Simulation summary

| compound | space group | case | theory | remark | result |
|---|---|---|---|---|---|
| Ti3Se | Cmcm | (010) surface, 14.1 Å film | DFT-PBEsol | - | WF 3.94 eV |
| Ba₂YPd₃Sb₄ (barium yttrium palladium antimonide) | C222 | Li incorporated on the Pd sublattice (Li_Pd) (4-fold site), 1 of 9 replaced | HISS | - | mean density of states in a window of roughly ±0.4 eV centred on E_F 0.214 states/eV per atom |
| Sn₂GeTe₃Se | Cm | - | HISS+SOC | - | mean density of states in a window of roughly ±0.4 eV centred on E_F 0.295 states/eV per atom; energy relative to the composition-weighted average of Sn₂GeTe₄ and Sn₂GeSe₄ in their C2/m forms -4.631 meV per atom |
| Mn2CoNi | I-4m2 | - | DFT-PBEsol | doubtful | second-order elastic constant C12 176.8 GPa; second-order elastic constant C13 126.9 GPa; second-order elastic constant C33 272.7 GPa; second-order elastic constant C44 167.8 GPa; largest single-site spin moment (m_max) 2.384 μ_B; Poisson's ratio (Hill) 0.230 |
| BaPb₂Zr₃O₉ (barium lead zirconium oxide) | C2 | - | DFT (r2SCAN) | doubtful | electron band mass 0.70 m0 |
| YTi₂Al₄ intermetallic | I4/mmm | - | PET-OMat-S (machine-learned potential) | - | second-order elastic constant C44 54.37 GPa; Poisson's ratio (Hill) 0.268; isotropic aggregate V_P 6.155 km s⁻¹; v_t (polycrystal) 3.466 km s⁻¹; elastic Debye temperature θ_D 435.0 K |
| Co5Pt6Ni | Immm | neutral Pt vacancy (next to 7 Co, 1 Ni and 4 Pt), 36-atom cell | DFT (r2SCAN) | - | average outward breathing displacement of the defect's nearest neighbours -0.061 Å; largest host-atom relaxation distance 0.086 Å |
| In₃GaAsSb₃ | R3m | (11-20) slab, 6.7 Å slab | DFT-PBEsol | - | E_vac − E_CBM 4.56 eV |
| Ta4MoSSe9 | Cm | Bi substituting for Se (site 9 of 9), 1 in 27 | OFR2 | - | mean density of states in a window of roughly ±0.4 eV centred on E_F 0.658 states/eV per atom |
| magnesium metasilicate post-perovskite | - | (110) slab, 10.3 Å slab | PBEsol+D3(BJ) | - | E_vac − E_VBM 5.88 eV |
| TaNb₂Mo₃ intermetallic | Amm2 | (010) slab, 6.4 Å slab | MS-B86bl | - | mean density of states in a window of roughly ±0.2 eV centred on E_F 1.276 states/eV per atom |
| Sc₈P₃S₄O | R-3m | C incorporated on the P sublattice (C_P), 1 of 6 replaced | DFT (r2SCAN) | - | a-axis length 7.234 Å; c lattice constant 17.97 Å; average distance from the dopant site to its 6 nearest neighbors 2.335 Å; atomic volume change ΔΩ/Ω_0 -2.070 % |